With r²SCAN+rVV10, we obtain for neutral Te_Se in ordered W0.5Mo0.5SeTe (P-6m2) (24 atoms per supercell, pure elements as reference) (remark: doubtful: it includes the strain energy of another functional's geometry) a formation energy of 0.6 eV.
Calculations on the Pt3V(111) surface (Pm-3m) (4.5 Å thick) with GGA-PBE yield a mean density of states in a window of roughly ±0.2 eV centred on EF of 0.994 states/eV per atom, a spin polarisation of the electronic states near the Fermi level of 31.44 % and a maximum local spin moment of 0.526 μ_B.
With rev-vdW-DF2, we obtain for Sc substituting for Ti in TiMoS4 (P-6m2) (1 in 4) a mean density of states in a window of roughly ±0.4 eV centred on EF of 0.173 states/eV per atom.
With GGA-PBE, we obtain for Au_Pd in PdPt5Si3 (C2) (1 in every 4 substituted) an a-axis lattice constant of 12.76 Å, a b-axis lattice constant of 5.605 Å, a c of 4.128 Å, an avg. dopant–NN distance (10 neighbors) of 2.757 Å and a lattice volume change on a per-atom basis of 0.724 %.
With PBE+D3(BJ), we obtain for the ordered Ge0.5Si0.5O2(001) surface (P21) (21.1 Å thick) an EA of 5.2 eV.
With GGA-PBEsol, we obtain for PbCdSSe (R3m) an a-axis lattice constant of 4.070 Å and a c of 19.89 Å.
With r2SCAN meta-GGA, we obtain for MoTiGe2Si2 (C2) a mean density of states in a window of roughly ±0.2 eV centred on EF of 0.402 states/eV per atom.
With DFT-LDA, we obtain for the hexagonal close-packed Rh(0001) surface (8.7 Å thick) a specific surface energy of 2.7 J m-2.
Calculations on the β-Si3N4(0001) surface (5.8 Å thick) with PBE0@PBE yield a calculated direct band gap of 4.484 eV. In the lab, bulk Si3N4 (c (cubic), Fd-3m) shows a band gap of 4.8 eV.
With optB88-vdW, we obtain for MgPbZr2S6 (Pm) a calculated largest eigenvalue gap in the neighborhood of the Fermi level of 1.470 eV and a calculated E_LUMO − E_HOMO of 1.470 eV.
Calculations on neutral V_Se in wurtzite CdSe (P63mc) (36-atom host supercell, Cd-rich regime) with r2SCAN meta-GGA yield a formation energy of 1.7 eV.
With GGA-PBEsol, we obtain for Bi2Pb2Te5 (Cm) a ΔEf of -0.2 eV atom⁻¹. In experiments on Bi2Pb2Te5 (P-3m1), the formation enthalpy is -225 kJ/mol.
With GGA-PBEsol, we obtain for the YLaO3(11-20) surface (P3m1) (3.8 Å thick) an EA of 1.5 eV.
With r2SCAN meta-GGA, we obtain for Co2MoB4 (Immm) a mean density of states in a window of roughly ±0.2 eV centred on EF of 0.263 states/eV per atom.
With MACE-MPA-0 (machine-learned potential), we obtain for SnGe3 (R3m) a ΔEf of 0.0 eV atom⁻¹.
With GGA-PBE, we obtain for neutral Ti_Ta in TaTiSi4 (F222) (periodic cell with 36 atoms) a mean density of states in a window of roughly ±0.4 eV centred on EF of 0.285 states/eV per atom.